{"compound": "alpha-Al2O3", "system": "Cr_Al center, neutral charge state, spin moment 3 μB, defect density 1×10²⁰ cm⁻³, within the RTA at 300 K", "method": "r2SCAN + T-matrix and Boltzmann transport", "remark": "this method missed its lab check; leaves out scattering by the defect's spin or reorientation", "phonon frequency at 50% cumulative lattice thermal conductivity [THz]": 4.8, "cutoff phonon mean free path for 50% accumulation of κ_lat [nm]": 52}
{"compound": "3C-SiC", "space_group": "F-43m", "system": "Ga on C's site, charge +2, 3 unpaired electrons, no free-carrier scattering, 1e20 defects/cm³, 300 K, relaxation-time approximation", "method": "PBEsol (partly with r2SCAN force constants) + T-matrix and Boltzmann transport", "remark": "the same calculation in r2SCAN missed its lab check on dopants that give free carriers; the defect's scattering is probably a little low; leaves out scattering by the defect's spin or reorientation; may not be converged in the phonon mesh; from a small supercell, whose images affect the defect strongly", "phonon frequency at 50% cumulative lattice thermal conductivity [THz]": 2.5, "cutoff phonon mean free path for 50% accumulation of κ_lat [nm]": 1000}
{"compound": "cubic C", "space_group": "Fd-3m, No. 227", "system": "K_C center, 300 K, defect conc. 1E20/cm3, q = +1, 2 unpaired e⁻, relaxation-time approx., excl. free-carrier scattering", "method": "r2SCAN + T-matrix and Boltzmann transport", "remark": "this method missed its lab check on dopants that give free carriers; leaves out scattering by the defect's spin or reorientation", "phonon frequency at 50% cumulative lattice thermal conductivity [THz]": 4.9, "cutoff phonon mean free path for 50% accumulation of κ_lat [nm]": 1600}
{"compound": "zinc-blende GaP", "space_group": "F-43m", "system": "interstitial H, charge -1, no free-carrier scattering, 1e20 defects/cm³, 300 K, relaxation-time approximation", "method": "PBEsol (partly with r2SCAN force constants) + T-matrix and Boltzmann transport", "remark": "the same calculation in r2SCAN missed its lab check on dopants that give free carriers; the defect's scattering is probably a little low; may not be converged in the phonon mesh", "phonon frequency at 50% cumulative lattice thermal conductivity [THz]": 1.9, "cutoff phonon mean free path for 50% accumulation of κ_lat [nm]": 290}
{"compound": "rutile SnO2", "space_group": "P42/mnm", "system": "Ta on Sn's site, charge +1, no free-carrier scattering, 1e20 defects/cm³, 300 K, relaxation-time approximation", "method": "PBEsol (partly with r2SCAN force constants) + T-matrix and Boltzmann transport", "remark": "the same calculation in r2SCAN missed its lab check on dopants that give free carriers; the defect's scattering is probably a little low", "phonon frequency at 50% cumulative lattice thermal conductivity [THz]": 2.8, "cutoff phonon mean free path for 50% accumulation of κ_lat [nm]": 55}
{"compound": "cubic AlSb", "space_group": "F-43m, No. 216", "system": "V_Sb, defect charge +3, conc. 1E20 cm-3, temp. 300 K, relaxation-time approx., w/o free-carrier scattering", "method": "r2SCAN + T-matrix and Boltzmann transport", "remark": "this method missed its lab check on dopants that give free carriers; the defect's scattering is probably a little low; a lower structure may have been missed; this charge state may not be the stable one", "phonon frequency at 50% cumulative lattice thermal conductivity [THz]": 0.83, "cutoff phonon mean free path for 50% accumulation of κ_lat [nm]": 360}
{"compound": "zincite (ZnO)", "system": "As_O center, defect charge -1, conc. 1E20 cm-3, temp. 300 K, relaxation-time approx., w/o free-carrier scattering", "method": "r2SCAN + T-matrix and Boltzmann transport", "remark": "this method missed its lab check on dopants that give free carriers; the defect's scattering is probably a little low", "phonon frequency at 50% cumulative lattice thermal conductivity [THz]": 2.4, "cutoff phonon mean free path for 50% accumulation of κ_lat [nm]": 49}
{"compound": "MgO", "space_group": "Fm-3m", "system": "Sb on Mg's site, charge +3, no free-carrier scattering, 1e20 defects/cm³, 300 K, relaxation-time approximation", "method": "HSE06 (partly with r2SCAN force constants) + T-matrix and Boltzmann transport", "remark": "the same calculation in r2SCAN missed its lab check on dopants that give free carriers; the defect's scattering is probably a little low", "phonon frequency at 50% cumulative lattice thermal conductivity [THz]": 5.9, "cutoff phonon mean free path for 50% accumulation of κ_lat [nm]": 25}
{"compound": "cubic BN", "space_group": "F-43m, No. 216", "system": "Si_B center, defect charge +1, conc. 1E20 cm-3, temp. 300 K, relaxation-time approx., w/o free-carrier scattering", "method": "HSE06 (partly with r2SCAN force constants) + T-matrix and Boltzmann transport", "remark": "the same calculation in r2SCAN missed its lab check on dopants that give free carriers; the defect's scattering is probably a little low", "phonon frequency at 50% cumulative lattice thermal conductivity [THz]": 7.4, "cutoff phonon mean free path for 50% accumulation of κ_lat [nm]": 440}
{"compound": "2H-AlN", "system": "Fe_i center, 300 K, defect conc. 1E20/cm3, q = +1, 3 unpaired e⁻, relaxation-time approx., excl. free-carrier scattering", "method": "r2SCAN + T-matrix and Boltzmann transport", "remark": "this method missed its lab check on dopants that give free carriers; the defect's scattering is probably a little low; leaves out scattering by the defect's spin or reorientation", "phonon frequency at 50% cumulative lattice thermal conductivity [THz]": 3.1, "cutoff phonon mean free path for 50% accumulation of κ_lat [nm]": 540}
{"compound": "zinc-blende InP", "space_group": "F-43m, No. 216", "system": "Au_In center, defect charge -2, conc. 1E20 cm-3, temp. 300 K, relaxation-time approx., w/o free-carrier scattering", "method": "r2SCAN + T-matrix and Boltzmann transport", "remark": "this method missed its lab check on dopants that give free carriers; the defect's scattering is probably a little low", "phonon frequency at 50% cumulative lattice thermal conductivity [THz]": 1.3, "cutoff phonon mean free path for 50% accumulation of κ_lat [nm]": 270}
{"compound": "β-Si3N4", "space_group": "P63/m", "system": "Ga on Si's site, charge -1, no free-carrier scattering, 1e20 defects/cm³, 300 K, relaxation-time approximation", "method": "r2SCAN + T-matrix and Boltzmann transport", "remark": "this method missed its lab check on dopants that give free carriers; the defect's scattering is probably a little low; this method makes the pure crystal's conductivity far too high", "phonon frequency at 50% cumulative lattice thermal conductivity [THz]": 3.1, "cutoff phonon mean free path for 50% accumulation of κ_lat [nm]": 390}
{"compound": "rhombohedral GaInZnO4", "space_group": "R3m, No. 160", "system": "Co_Ga center, ordered model, charge state 0, 2 unpaired spins, defect density 1e20 cm^-3, relaxation time approximation at 300 K", "method": "HSE06 (partly with r2SCAN force constants) + T-matrix and Boltzmann transport", "remark": "the same calculation in r2SCAN missed its lab check; leaves out scattering by the defect's spin or reorientation; the real, disordered material conducts heat much less well", "phonon frequency at 50% cumulative lattice thermal conductivity [THz]": 1.8, "cutoff phonon mean free path for 50% accumulation of κ_lat [nm]": 180}
{"compound": "diamond-cubic Ge", "system": "Ni_i center, charge state 0, defect concentration 1×10²⁰ cm⁻³, T = 300 K, within the RTA", "method": "HSE06 (partly with r2SCAN force constants) + T-matrix and Boltzmann transport", "remark": "the same calculation in r2SCAN missed its lab check; rough, as an atom is too loosely held to be harmonic", "phonon frequency at 50% cumulative lattice thermal conductivity [THz]": 1.1, "cutoff phonon mean free path for 50% accumulation of κ_lat [nm]": 890}
{"compound": "monoclinic HfO2", "space_group": "P21/c", "system": "Ca on Hf's site, charge -2, no free-carrier scattering, 1e20 defects/cm³, 300 K, relaxation-time approximation", "method": "r2SCAN + T-matrix and Boltzmann transport", "remark": "this method missed its lab check on dopants that give free carriers; the defect's scattering is probably a little low; the host's anharmonic force constants fit less well than usual", "phonon frequency at 50% cumulative lattice thermal conductivity [THz]": 2.2, "cutoff phonon mean free path for 50% accumulation of κ_lat [nm]": 42}
{"compound": "zinc-blende GeSi", "space_group": "F-43m", "system": "Br on Ge's site, ordered model, charge +1, no free-carrier scattering, 1e20 defects/cm³, 300 K, relaxation-time approximation", "method": "HSE06 (partly with r2SCAN force constants) + T-matrix and Boltzmann transport", "remark": "the same calculation in r2SCAN missed its lab check on dopants that give free carriers; rough, as its electronic state depends on the k-points; the real, disordered material conducts heat much less well; rough, as an atom is too loosely held to be harmonic", "phonon frequency at 50% cumulative lattice thermal conductivity [THz]": 1.2, "cutoff phonon mean free path for 50% accumulation of κ_lat [nm]": 780}
{"compound": "cubic GaAs", "system": "Cl_As center, charge state 0, optimized geometry with off-center Cl, 1E20 defects/cc, 300 K, BTE-RTA", "method": "r2SCAN + T-matrix and Boltzmann transport", "remark": "this method missed its lab check; rough, as an atom is too loosely held to be harmonic", "phonon frequency at 50% cumulative lattice thermal conductivity [THz]": 2.0, "cutoff phonon mean free path for 50% accumulation of κ_lat [nm]": 39}
{"compound": "zinc-blende AlAs", "space_group": "F-43m", "system": "Fe on Al's site, neutral, 5 unpaired electrons, 1e20 defects/cm³, 300 K, relaxation-time approximation", "method": "r2SCAN + T-matrix and Boltzmann transport", "remark": "this method missed its lab check; leaves out scattering by the defect's spin or reorientation", "phonon frequency at 50% cumulative lattice thermal conductivity [THz]": 1.9, "cutoff phonon mean free path for 50% accumulation of κ_lat [nm]": 300}
{"compound": "bixbyite In2O3", "space_group": "Ia-3", "system": "Be on In's site, C2-symmetric In site, charge -1, Be relaxed off the site, no free-carrier scattering, 1e20 defects/cm³, 300 K, relaxation-time approximation", "method": "PBEsol (partly with r2SCAN force constants) + T-matrix and Boltzmann transport", "remark": "the same calculation in r2SCAN missed its lab check on dopants that give free carriers; the defect's scattering is probably a little low", "phonon frequency at 50% cumulative lattice thermal conductivity [THz]": 1.3, "cutoff phonon mean free path for 50% accumulation of κ_lat [nm]": 120}
{"compound": "corundum-type Ga2O3", "system": "N_O center, defect charge -1, conc. 1E20 cm-3, temp. 300 K, relaxation-time approx., w/o free-carrier scattering", "method": "r2SCAN + T-matrix and Boltzmann transport", "remark": "this method missed its lab check on dopants that give free carriers; the defect's scattering is probably a little low", "phonon frequency at 50% cumulative lattice thermal conductivity [THz]": 2.6, "cutoff phonon mean free path for 50% accumulation of κ_lat [nm]": 68}
{"compound": "zinc-blende InAs", "system": "Cl_As center, defect charge +2, conc. 1E20 cm-3, temp. 300 K, relaxation-time approx., w/o free-carrier scattering", "method": "PBEsol (partly with r2SCAN force constants) + T-matrix and Boltzmann transport", "remark": "the same calculation in r2SCAN missed its lab check on dopants that give free carriers; the defect's scattering is probably a little low; the host's gap nearly or wholly closes in this functional", "phonon frequency at 50% cumulative lattice thermal conductivity [THz]": 0.78, "cutoff phonon mean free path for 50% accumulation of κ_lat [nm]": 280}
{"compound": "diamond cubic Si", "system": "As_i center, defect charge +1, conc. 1E20 cm-3, temp. 300 K, relaxation-time approx., w/o free-carrier scattering", "method": "PBEsol (partly with r2SCAN force constants) + T-matrix and Boltzmann transport", "remark": "the same calculation in r2SCAN missed its lab check on dopants that give free carriers; from a small supercell, whose images affect the defect strongly", "phonon frequency at 50% cumulative lattice thermal conductivity [THz]": 1.2, "cutoff phonon mean free path for 50% accumulation of κ_lat [nm]": 1700}
{"compound": "zinc-blende AlP", "system": "Ga_Al center, charge state 0, defect concentration 1×10²⁰ cm⁻³, T = 300 K, within the RTA", "method": "HSE06 (partly with r2SCAN force constants) + T-matrix and Boltzmann transport", "remark": "the same calculation in r2SCAN missed its lab check", "phonon frequency at 50% cumulative lattice thermal conductivity [THz]": 2.6, "cutoff phonon mean free path for 50% accumulation of κ_lat [nm]": 140}
{"compound": "α-GaN", "system": "Bi_Ga center, charge state 0, defect concentration 1×10²⁰ cm⁻³, T = 300 K, within the RTA", "method": "HSE06 (partly with r2SCAN force constants) + T-matrix and Boltzmann transport", "remark": "the same calculation in r2SCAN missed its lab check", "phonon frequency at 50% cumulative lattice thermal conductivity [THz]": 4.1, "cutoff phonon mean free path for 50% accumulation of κ_lat [nm]": 110}